Computed values

According to r²SCAN, α-quartz silica (remark: doubtful: it includes the strain energy of another functional's geometry) has a relative energy vs. the Cmce polymorph of -16.59 meV atom⁻¹.